RPBE ΔSCF on r2SCAN+rVV10 geometries gives a surface Co atom (bonded to 9 Co, and to I of the adsorbate; 0.1 Å above the adsorbate-free surface's top heavy atom; one of 2 alike) beside intact adsorbed EtI on bare Co(0001) (coverage 1.19 per nm²) (remark: its lab check passed, but had no case like this; at best metastable, as a reacted form is lower; about the mean of a spin-split line) an EB(Co 2p3/2) − EB(substrate Co 2p3/2) of -0.17 eV.